Calculations on a gold substitutional on tin (AuSn) in NiAs-type SnPt (1 out of 16) with DFT-PBEsol yield an a of 4.112 Å, a length of lattice vector c of 5.448 Å, an avg. dopant–NN distance (6 neighbors) of 2.763 Å and a relative change in volume per atom of -0.403 %.

With DFT-r2SCAN, we obtain for SnZn<sub>3</sub>Ca<sub>4</sub> (No. 166) an a of 5.227 Å, a length of lattice vector c of 25.80 Å, a crystal density of 3.878 g/cm³, a ⟨d<sub>NN</sub>⟩ of 3.134 Å and a shortest nearest-neighbor distance of 3.087 Å.